First-principles data

Q: What does ωB97X-D3(BJ) give for the product complex of the gas-phase silylation Ni(EtCp)2 + SiH4 → Ni(EtCp)(SiH3) + EtCpH (triplet; EtCpH: 1-ethylcyclopentadiene)?
A: The hydrogen–carbon distance for the bond that the reaction forms is 1.10 angstrom and the MBO(H–C) for the bond formed during the reaction is 0.91.

Q: What does ωB97X-D3(BJ) give for the SnH(CH$_{3}$)$_{3}$ + H$_{2}$ → SnH$_{2}$(CH$_{3}$)$_{2}$ + CH$_{4}$ protolysis transition state in the gas phase (singlet-state reaction)?
A: The H-C distance (forming bond) is 1.39 angstrom and the Mayer bond order of the forming H-C bond is 0.39.

Q: What does ωB97X-D3(BJ) give for the reactant complex of the gas-phase protolysis Hf(N(CH3)2)3Cp + CH3OH → Hf(N(CH3)2)3(CH3O) + CpH (total electron spin 0)?
A: The hydrogen–carbon distance for the bond that the reaction forms is 3.02 angstrom and the MBO(H–C) for the bond formed during the reaction is 0.00.

Q: What does ωB97X-D3(BJ) give for the product complex of the gas-phase protolysis RuCp2 + CH3C(O)OH → Ru(CH3C(O)O)Cp + CpH (total electron spin 0)?
A: The hydrogen–carbon distance for the bond that the reaction forms is 1.11 angstrom and the MBO(H–C) for the bond formed during the reaction is 0.92.